DFT results

| compound | case | theory | remark | result |
|---|---|---|---|---|
| α-cristobalite SiO2(101) with 4.9 single Si-OH groups per nm² | reaction O-Mn(iPr-amd)* + NH3 → O-Mn(NH2)* + HiPr-amd (co-reactant's ligand exchange; following O-H* + Mn(iPr-amd)2 → O-Mn(iPr-amd)* + HiPr-amd; the grafted Mn is bonded to one O and one OH of the surface; iPr-amd = N,N'-diisopropylacetamidinato), 1.63 nm² cell | HSE06-D3(BJ)//r2SCAN+rVV10 | not checked against measurements; includes a rearrangement after desorption; other bonds change too | energy required to desorb the gaseous product -0.05 eV |
| β-Si3N4(0001) (NH2: 6.0/nm², NH: 6.0/nm²) | reaction N-H* + As(NMe2)3 → N-As(NMe2)2* + HNMe2 (first ligand exchange), 1.50 nm² cell | HSE06-D3(BJ)//r2SCAN+rVV10 | not checked against measurements; includes a rearrangement after desorption | ΔE_des (gaseous product) -1.20 eV |